Simulation summary

With r²SCAN+rVV10, we obtain for H2 adsorbed on methyl-terminated amorphous SiO$_{2}$ (model SiOCH, 2.8 Si-CH$_{3}$ nm⁻² and 1.4 OH nm⁻²) with WCl$_{5}$ chemisorbed via O-H* + WCl$_{5}$ → O-WCl$_{4}$* + HCl (supercell area of 1.45 nm²) (remark: one patch of a glass that a learned potential made; the reference surface relaxed to a lower form; the slab may have a lower form) a shortest distance from the molecule's H to the surface's Cl of 3.27 Å and a net molecular charge in the adsorbed state (Bader partitioning) of 0.00 e. With transition-state theory on HSE06-D3(BJ)//r²SCAN+rVV10, we obtain for HfCl4 adsorbed on a full inhibitor layer of pinacolborane (bound by HBpin + H* → BC6H12O2* + H2; 3.3 per nm²), less one molecule per cell, on amorphous HfO$_{2}$ with 6.7 OH/nm² (supercell area of 1.19 nm²) (remark: not checked against measurements; it binds more strongly between the inhibitors; one patch of a glass that a learned potential made; with estimated vibrations) an activation energy of non-dissociative desorption at 250 °C (Arrhenius) of 0.64 eV, a log10 k$_{des}$ (k$_{des}$ in s⁻¹) for desorption of the intact molecule at 150 °C of 8.8, a log10 k$_{des}$ (k$_{des}$ in s⁻¹) for desorption of the intact molecule at 250 °C of 10.3 and a log10 k$_{des}$ (k$_{des}$ in s⁻¹) for desorption of the intact molecule at 350 °C of 11.3. Calculations on (ethylcyclopentadienyl)(pyrrolyl)ruthenium adsorbed on a full inhibitor layer of acetic acid (bound by AcOH → C2H3O2* + ½ H2; 5.6 per nm²) on clean TiN(100) (supercell area of 1.78 nm²) with optB88-vdW//r²SCAN+rVV10 (remark: not checked against measurements; its electronic state is in doubt) yield an energy of molecular adsorption, with negative values meaning bound of -0.73 eV. Calculations on the reaction [C6H6N]H* + Ru(EtCp)2 → [C6H6N]Ru(EtCp)* + EtCpH (Ru(EtCp)2 = bis(ethylcyclopentadienyl)ruthenium) at a full inhibitor layer of aniline (bound by aniline → C6H6N* + ½ H2; 4.0 per nm²) on O-precovered Ru(0001) (θ = 0.25 ML, hcp hollows, 2×2 structure) (cell footprint 1.76 nm², gas pressure set to 10 Pa) with transition-state theory on optB88-vdW//r²SCAN+rVV10 (remark: not checked against measurements; from a constrained structure, not a true saddle; the final products' energy is unknown; with estimated vibrations) yield a log10 of the net rate per site in s⁻¹ at 150 °C, for this reaction in the absence of competing ones of -52.7, a log10 of the net rate per site in s⁻¹ at 250 °C, for this reaction in the absence of competing ones of -42.7 and a log10 of the net rate per site in s⁻¹ at 350 °C, for this reaction in the absence of competing ones of -35.9. Calculations on the reaction Ta(NtBu)(NMe2)3 → C10H26N4Ta* + H* (by C-H scission; Ta(NtBu)(NMe2)3 = (tert-butylimido)tris(dimethylamido)tantalum) at a full inhibitor layer of aniline (bound by aniline → C6H6N* + ½ H2; 2.7 per nm²) on W(110) (clean surface) (supercell area of 1.48 nm²) with r²SCAN+rVV10 (remark: an unconfirmed saddle; the inhibitors move aside, over an unknown barrier) yield a Bader charge of the reacting W atom at the transition state of 0.16 e, a Bader charge of the reacting C atom at the transition state of 0.47 e and a Bader charge of the reacting H atom at the transition state of -0.34 e. With optB88-vdW//r²SCAN+rVV10, we obtain for the reaction Si2Cl6 → Si(SiCl3)Cl2* + Cl* at a full inhibitor layer of aniline (bound by aniline → C6H6N* + ½ H2; 5.4 per nm²) on Cu(111) (clean surface) (supercell area of 1.48 nm²) (remark: not checked against measurements; a surface atom is drawn up, over an unknown barrier; from a constrained structure, not a true saddle; its electronic state is in doubt) a transition-state energy referenced to the reactants at infinite separation of 2.33 eV, an energy barrier with respect to the adsorbed state of 2.83 eV and a change in transition-state energy on inhibition, inhibited minus uninhibited, most favourable site on each surface of 2.19 eV.